DFT results

Task: estimate the RPBE//r2SCAN+rVV10 result for the reaction butanal → C4H7O* + H* (by C-H scission, with the H going to the surface's N) on bare TiN(100) (1.16 nm² cell) (remark: not checked against measurements).
Answer: reaction energy (from the separated reactants to the adsorbed products) 0.47 eV

Q: What does r2SCAN give for Al at the (10-11)[1-210] symmetric tilt boundary in hexagonal close-packed Ru (substitutional solute on the Ru site, 1.52 atoms nm⁻²)?
A: The shortest Al-Ru distance is 2.55 Å, the Bader charge of the Al solute is 2.07 e and the expansion normal to the boundary, relative to the clean one is -0.01 Å.

Task: estimate the TASK result for an undercoordinated Si atom with two Si neighbours and one O neighbour near the interface of an Al-doped HfO2/SiO2 stack on Si(001) (depth 0.6 Å in the Si, upper (001) face against SiO2, interface 1) (remark: one site in one model; one charge is only metastable; the same calculation in HSE06 failed its lab check).
Answer: transition level above valence band of Si (+1/0) -0.11 eV

Q: What does r2SCAN give for P on an Al site at the Σ9 (221)[1-10] symmetric tilt grain boundary of CsCl-structured RuAl (solute on the roomiest Al site, 0.80 nm² of boundary per solute atom) (remark: not checked against measurements)?
A: The segregation energy from a substitutional site in bulk RuAl (negative if bound) is 0.42 eV.

Task: estimate the r2SCAN-D4//ωB97X-D3(BJ) result for gas-phase dissociative attachment (e + Te(SH)2 → SH⁻ + Te(SH)) (remark: not checked against measurements).
Answer: thermochemical threshold energy at 0 K -0.07 eV

Task: estimate the r2SCAN result for the Rh_{Al} defect in alpha-Al2O3 (M_tot = 2 μ_B at q = +2, M_tot = 1 μ_B at q = +1) (remark: such barriers missed their lab check, and real ones can be far lower).
Answer: classical capture barrier from the configuration-coordinate curves (hole capture at charge +1) 0.18 eV

Task: estimate the ωB97X-D3(BJ) result for gaseous LaI3 (name: lanthanum triiodide).
Answer: Hirshfeld charge on the La atom 0.74 e and Hirshfeld charge on each I atom -0.25 e

Q: What does r2SCAN+rVV10//rev-vdW-DF2 give for the reaction Ir(EtCp)(cod)* + O* → Ir(cyclo[C(CHCH3)CHCHCHCH])(cod)* + OH* on Ir(111) precovered with 5.0 O per nm² (1.61 nm² cell, cod: 1,5-cyclooctadiene) (remark: the same calculation in rev-vdW-DF2 missed its lab check on clean surfaces' barriers)?
A: The activation barrier from the separately adsorbed reactants is 1.21 eV.

Q: What does HSE06 give for an O vacancy near the interface of amorphous Hf0.5Zr0.5O2 on amorphous SiO2 (5.6 Å into the amorphous Hf0.5Zr0.5O2 from interface 1, at a site bonded to 3 Zr) (remark: one site in one model; not converged with the cell's size; this method missed its lab check)?
A: The effective correlation energy U (charge 0) is 0.28 eV and the effective correlation energy U (charge -1) is 0.13 eV.

Task: estimate the rev-vdW-DF2//r2SCAN+rVV10 result for the reaction O-H* + O-Si(SiCl3)Cl2* → (O)2Si(SiCl3)Cl* + HCl (later ligand exchange; following O-H* + Si2Cl6 → O-Si(SiCl3)Cl2* + HCl; the grafted Si is bonded to one O of the surface; SiCl3 = trichlorosilyl) on OH-covered a-InGaZnO4 with 6.9 OH nm⁻² (A = 1.16 nm² per surface cell) (remark: r2SCAN+rVV10 missed its lab check on barriers; may be largely strain; one patch of a glass that a learned potential made).
Answer: activation barrier 0.38 eV, reverse barrier (from the adsorbed products) 0.57 eV and overall barrier (largest rise from any state to a later one, desorption included) 0.45 eV

Q: What does PBE0-D3(BJ) give for the gas-phase reaction GeMe3Et → GeMe3 + Et?
A: The bond dissociation enthalpy at 298 K is 308.8 kJ/mol and the reaction entropy at 298 K and 1 bar is 186 J/(mol K).

Q: What does HSE06 give for V_O in an Mo(110)/a-Al2O3/Mo(110) stack with 6.2 extra O atoms per nm² (within the amorphous Al2O3 layer, d = 5.9 Å from the electrode's outermost plane, interface 2, 3 Al neighbours, 8.9×10¹³ cm^-2) (remark: one site in one model; unstable Bader basins)?
A: The number of Bader electrons that the electrode gains from the defect is 0.01.

Q: What does HSE06 + Boltzmann transport with a constant mean free path give for orthorhombic HfRhGe (space group Pnma) (r2SCAN-optimized geometry with lattice parameters b < a < c) (remark: the same calculation in r2SCAN missed its lab check)?
A: The apparent carrier density from the size of the mean Hall coefficient at 295 K is 10.1 ×10²² cm⁻³ and the Hall mobility at 295 K per nm of mean free path is 0.369 cm²/(V s).

Q: What does r2SCAN on r2SCAN+rVV10 geometries give for the adsorbed product of the step WCl4* → WCl3* + Cl* (earlier: WCl5 dissociates at its bond to Cl) on bare (110)-oriented molybdenum surface (surface coverage 0.89 nm⁻²) (remark: the product may have lower forms)?
A: The work function with the adsorbate is 4.22 eV.

Q: What does RPBE+D4 give for P substituting for Al at the coincidence interface of Al3Sc(111) with two sheets of graphene (one solute per 0.87 nm² of interface, 3:16 surface-cell match, rotation angle 30°, graphene under 1.8% and 1.8% in-plane strain) (remark: the same calculation in r2SCAN missed its lab check; an idealized interface, with no sites tried inside the graphene)?
A: The Rice-Wang change in the work of separation per solute atom (negative if embrittling) (solute on the Al3Sc fracture surface) is 0.00 eV.

Task: estimate the r2SCAN+rVV10 result for O/c-TaN(100) (cubic phase) with 10.4 O atoms nm⁻² adsorbed on the originally clean surface (surface area of 0.77 nm² per cell) (remark: a rebuilt layer, which a real surface needn't reach; from a provisional projection; r2SCAN+rVV10's magnetism here may be an artefact; the slab may be too thin; the starting surface has a lower form).
Answer: mean ICOHP of the intact back bonds to N before the modification (surface Ta bonded to 2 O of the added atoms) -3.92 eV and mean ICOHP of the intact back bonds to N after the modification (surface Ta bonded to 2 O of the added atoms) -4.52 eV

Task: estimate the transition-state theory on ωB97M-V//PBE0-D3(BJ) result for the gas-phase reaction P(NMe2)3 + HF → PF(NMe2)2 + HNMe2 (remark: not checked against measurements; the barrier from the reactants' complex may be much higher).
Answer: log10 of the rate per molecule in s⁻¹ under 100 Pa of the co-reactant (200 °C) -4.2, log10 of the rate per molecule in s⁻¹ under 100 Pa of the co-reactant (300 °C) -3.0 and log10 of the rate per molecule in s⁻¹ under 100 Pa of the co-reactant (400 °C) -2.2

Task: estimate the r2SCAN+rVV10 result for Mg-doped monoclinic ZrO2 (P21/c) with Mg on 3.12% of cation sites and charge-compensating vacancies on 1.56% of O sites (Zr31MgO63 SQS supercell, one configuration, matched to the polar phase's (111) plane at +3% biaxial strain, own lowest-energy orientation).
Answer: mean Bader charge of Mg 1.77 e, mean Bader charge of Zr 2.68 e and mean Bader charge of O -1.34 e

Task: estimate the TASK on r2SCAN geometries result for heavily doped SiGe (F-43m) with 1.56% substitution of Si by B ([B] = 3.7×10²⁰ cm⁻³) (chemically ordered alloy, periodic neutral impurities, r2SCAN lattice of the undoped host, spin-orbit coupling neglected) (remark: not checked against measurements).
Answer: Fermi level below the valence band edge (undoped host with as many holes in rigid bands) 0.213 eV and density of states at the Fermi level (undoped host with as many holes in rigid bands) 2.7e+21 per eV per cm³

Task: estimate the PBE0-D3(BJ)//ωB97X-D3(BJ) result for the gas-phase dissociative ionization e⁻ + (SiMeCl2)2 → SiMeCl2⁺ + SiMeCl2 + 2 e⁻ (parent molecule: 1,1,2,2-tetrachloro-1,2-dimethyldisilane) (remark: not checked against measurements).
Answer: thermochemical threshold energy at 0 K 10.59 eV

Q: What does r2SCAN + T-matrix and Boltzmann transport give for Se on N's site in wurtzite AlN (space group P63mc) (charge +1, no free-carrier scattering, 1e20 defects/cm³, averaged over directions) (remark: this method missed its lab check on dopants that give free carriers)?
A: The lattice thermal conductivity at 300 K (with only the defect's mass change) is 161 W/(m K).

Task: estimate the HSE06 on r2SCAN geometries result for an O vacancy (charge +1; the missing O was bonded to 2 Ga and 1 Zn; nearest metals Ga at 1.7 Å, Ga at 1.7 Å, Zn at 2.0 Å, Zn at 3.1 Å and Zn at 3.5 Å) in amorphous In-Ga-Zn oxide (In:Ga:Zn = 1:3:6) (remark: not checked against measurements; a learned potential made the glass; this form is never the stable one in HSE06).
Answer: standard deviation of the whole ESR pattern from In, Ga and H hyperfine splittings 108.8 mT, standard deviation of the whole ESR pattern from In, Ga and H hyperfine splittings (without the nucleus that adds most) 14.3 mT and participation ratio of the spin (as a share of a cell of about 150 atoms) 0.028

Q: What does HSE06 give for the H_{i} defect in zeta-Nb2O5 (remark: a lower state may be missing; the host's gap is unsure; not checked against measurements)?
A: The transition level above valence band (+1/0) is 3.66 eV and the transition level below conduction band (+1/0) is 0.52 eV.

Task: estimate the DD-PBE0 on HSE06 geometries result for the Mn_{Si} defect in diamond cubic Si (space group Fd-3m) (charge -1, spin 2, about Cs symmetry, nucleus: Si with 4 Si at 2.32 to 2.36 Å, 3.92 Å from the atom with the most spin, mean of 2 alike) (remark: may be spin-contaminated).
Answer: net spin on the atom (in its Voronoi cell) 0.019 electrons

Q: What does HSE06 give for vanadium replacing Si in α-quartz SiO2 (space group P3221) (charge 0, spin 1/2, about C2 symmetry, nucleus: O with 2 Si at 1.61 Å, 3.59 Å from the atom with the most spin, mean of 2 alike)?
A: The isotropic ¹⁷O hyperfine coupling a is -0.95 MHz, the axial ¹⁷O hyperfine coupling b (A∥ = a + 2b) is -0.29 MHz, the quadrupole coupling eQVzz/h of ¹⁷O is -5.39 MHz, the field-gradient asymmetry η is 0.22 and the net spin on the atom (in its Voronoi cell) is 0.001 electrons.

Task: estimate the r2SCAN result for an In atom (bonded to 6 O; 3.65 Å from the defect) at an O vacancy holding one H (charge -1; as H on metal; the missing O was bonded to 2 In and 2 Ga; nearest metals Ga at 1.8 Å, Ga at 2.2 Å, In at 2.3 Å, In at 2.3 Å and Ga at 3.4 Å) in amorphous InGaZnO_x (In/Ga/Zn molar ratio 4/1/1) (remark: such values missed their lab check, which had only other elements; a learned potential made the glass; the structure isn't a minimum in HSE06; it may ionize in a larger cell; metals trap two of the electrons, and in HSE06 such forms are almost never as stable as charge +1; the sign means little, as η is near 1).
Answer: quadrupole coupling C_Q of ¹¹⁵In 198 MHz and field-gradient asymmetry η 0.97

Task: estimate the LAK on r2SCAN geometries result for Si:B (Fd-3m, [B] = 2.3×10²⁰ cm⁻³, 0.463% of Si sites) (neutral dopants in a periodic supercell, undoped r2SCAN lattice parameters, without SOC) (remark: not checked against measurements).
Answer: number of free holes per dopant 1

Q: What does transition-state theory on r2SCAN+rVV10 give for a lone Ru adatom on the Ga-alloyed Ta(110) surface, with Ga in 25% of top-layer sites (remark: not checked against measurements; the added element's arrangement is assumed)?
A: The rate per path of hopping in the easiest direction (25 °C) is 2e-09 s⁻¹, the rate per path of hopping in the easiest direction (100 °C) is 3.7e-05 s⁻¹, the rate per path of hopping in the easiest direction (250 °C) is 2.8 s⁻¹ and the rate per path of hopping in the easiest direction (400 °C) is 1400 s⁻¹.

Q: What does r2SCAN give for a Zn atom (bonded to 4 O; 3.35 Å from the defect) at an O vacancy (charge +2; the missing O was bonded to 2 Ga and 1 Zn; nearest metals Ga at 1.7 Å, Zn at 1.9 Å, Ga at 1.9 Å, Zn at 3.3 Å and In at 3.3 Å) in amorphous InGaZnO_x (In/Ga/Zn molar ratio 1/1/2) (remark: not checked against measurements; a learned potential made the glass; the structure isn't a minimum in HSE06; includes a lasting rearrangement of the glass; without the cell's charged background, about 0.2 eV higher per unit of positive charge; with the core hole its sign may differ)?
A: The initial-state Zn 1s binding-energy shift (relative to its element's mean in the defect-free film) is 0.32 eV and the initial-state Zn 1s binding-energy shift (relative to the same atom without the defect) is 0.33 eV.

Task: estimate the LAK on r2SCAN geometries result for C2/m β-Ga2O3 with 8.33% Sn-for-Ga substitution (3.2×10²¹ dopants per cm³) (r2SCAN cell dimensions of the dopant-free crystal, periodic neutral dopants on 6-coordinate sites with O ligands, local point group m, spin-orbit effects excluded) (remark: not checked against measurements).
Answer: Fermi level above the conduction band edge (undoped host with as many electrons in jellium) 1.889 eV

Task: estimate the CCSD(T)//PBE0-D3(BJ) result for the gas-phase reaction CoCp(CO)(NCMe) → CoCp(NCMe) + CO (NCMe: acetonitrile) (remark: a ground state's spin is unsure; a large T1 diagnostic).
Answer: bond dissociation enthalpy at 298 K 154.0 kJ/mol

Q: What does HSE06 (relaxed in HSE06) give for O2 as a molecular interstitial in an amorphous oxide with cation composition In:Zn = 1:2 (at a site beside a void where it rests at charge 0 as a triplet O2 molecule, with O bonded to Zn at 2.17 Å, Zn at 2.43 Å, and O bonded to no metal) (remark: a learned potential made the glass; not checked against measurements, and a related check on crystals missed; one site in one model)?
A: The effective correlation energy U is 0.86 eV.